Si substituting for Sn in antiperovskite Sr3SnO (space group Pm-3m) (1 in 7) was studied in BEEF-vdW (remark: doubtful: it includes the strain energy of another functional's geometry), where its substitution energy equals 1.1 eV.
Co substituting for V in CrV2S4 (space group P-1) (1 in 8) was studied in MACE-MPA-0 (machine-learned potential), where its substitution energy equals 1.6 eV.
A Nb_Ti center (next to 4 Al and 8 Ti) in AlZn2Ti5 (space group I4/mmm, no. 139) (substitution level 1/20) was studied in BEEF-vdW, where its substitution energy equals 0.1 eV.
A Ca_Sr center in SnIn2SrO6 (space group R3, no. 146) (substitution level 1/4) was studied in PBEsol, where its substitution energy equals -0.3 eV.
A Cr_Nb center in beta-Nb2C (substitution level 1/18) was studied in PET-OMat-S (machine-learned potential), where its substitution energy equals 1.1 eV.
A Rh_Cu center in delafossite CuScO2 (space group R-3m, no. 166) (substitution level 1/13) was studied in LDA (remark: doubtful: it includes the strain energy of another functional's geometry), where its substitution energy equals 2.3 eV.
A Pb_Sb center in tetradymite-type Sb2SeTe2 (substitution level 1/14) was studied in rVV10, where its substitution energy equals -0.2 eV.
Within r2SCAN+D3(BJ)-ATM, a C_B center in Ru6Hf2B (space group Fm-3m, no. 225) (substitution level 1/4) is found to have a substitution energy of 0.3 eV.
Within r2SCAN, a Co_Rh center in RhAs3 (space group Im-3, no. 204) (substitution level 1/8) is found to have a substitution energy of 0.9 eV.
Within LDA, Se substituting for I in a sheet of SrHI (1 in 8) (remark: doubtful: it includes the strain energy of another functional's geometry) is found to have a substitution energy of 2.4 eV.
An Ag_Mg center (site 2 of 5) in Mg15Sb (space group P-6m2, no. 187) (substitution level 1/45) was studied in PET-OMat-S (machine-learned potential), where its substitution energy equals -0.4 eV.
Within r2SCAN+SOC, an In_Ag center in Ag2Pd9Mo (space group P4/mmm, no. 123) (substitution level 1/4) is found to have a substitution energy of -1.8 eV.